Simulation summary

BH$_3$(ads) → BH$_2$(ads) + H(ads) on Me-amd-precovered (2.4 nm⁻²) Ru(10$\bar{1}$5), 1.69 nm² cell, Me-amd: N,N'-dimethylacetamidinate by harmonic transition-state theory on r2SCAN+rVV10//rev-vdW-DF2 (remark: the same calculation in rev-vdW-DF2 missed its lab check on clean surfaces' barriers) → decadic logarithm of the forward rate coefficient in s⁻¹ at 200 °C 12.5, decadic logarithm of the forward rate coefficient in s⁻¹ at 300 °C 12.6, decadic logarithm of the forward rate coefficient in s⁻¹ at 400 °C 12.7, log10 of the reverse rate constant in s⁻¹ at 300 °C, per site at unit coverages 8.0